| Compound | Symmetry | Case | Theory | Remark | Result |
|---|---|---|---|---|---|
| SnCuAg2 | Pmn21, orthorhombic | (1 0 0) facet, d_slab = 6.9 Å | vdW-DF | doubtful | near-Fermi-level density of states (DOS, window half-width ≈ 0.2 eV) 0.310 states/eV per atom |
| Ni2Pd | P-3m1, trigonal | (11-20) facet, d_slab = 3.9 Å | PBEsol | doubtful | near-Fermi-level density of states (DOS, window half-width ≈ 0.2 eV) 1.786 states/eV per atom |
| GaPd2Sb | Pmn21, orthorhombic | (1 0 0) facet, d_slab = 5.6 Å | r2SCAN | - | near-Fermi-level density of states (DOS, window half-width ≈ 0.2 eV) 0.541 states/eV per atom |
| Zr3CN2 | Immm, orthorhombic | (0 1 0) facet, d_slab = 6.9 Å | PBEsol | - | near-Fermi-level density of states (DOS, window half-width ≈ 0.2 eV) 0.299 states/eV per atom |
| PtFeSi4 | R-3m, rhombohedral | (11-20) facet, d_slab = 7.6 Å | LDA | doubtful | near-Fermi-level density of states (DOS, window half-width ≈ 0.2 eV) 0.514 states/eV per atom |
| LuNi2B2C | I4/mmm | (100) surface, 6.9 Å film | AM05 | - | near-Fermi-level density of states (DOS, window half-width ≈ 0.2 eV) 0.500 states/eV per atom |
| Sc2SeTe2 | R-3m, rhombohedral | isolated sheet, number of layers: 3 | optB88-vdW | - | near-Fermi-level density of states (DOS, window half-width ≈ 0.2 eV) 0.084 states/eV per atom |
| SnGe | R-3m, rhombohedral | (0001) facet, d_slab = 21.2 Å, hydrogen termination | PBE | doubtful | near-Fermi-level density of states (DOS, window half-width ≈ 0.2 eV) 0.030 states/eV per atom |
| Sn2SiGe3 | P3m1, trigonal | - | PBE | - | near-Fermi-level density of states (DOS, window half-width ≈ 0.2 eV) 0.064 states/eV per atom; G_VRH 33.65 GPa; aggregate Young's modulus Y (VRH) 83.25 GPa; c11 99.80 GPa; c12 31.17 GPa; c13 25.61 GPa |
| NiAs-type VP | - | (10-10) facet, d_slab = 5.4 Å | PBE | - | near-Fermi-level density of states (DOS, window half-width ≈ 0.2 eV) 0.956 states/eV per atom |
| Hf3SSe2Te3 | Cm, monoclinic | isolated sheet, number of layers: 2 | rev-vdW-DF2 | - | near-Fermi-level density of states (DOS, window half-width ≈ 0.2 eV) 0.219 states/eV per atom |
| WSiC2 | P3m1, trigonal | (11-20) facet, d_slab = 7.7 Å | PBE | - | near-Fermi-level density of states (DOS, window half-width ≈ 0.2 eV) 0.347 states/eV per atom |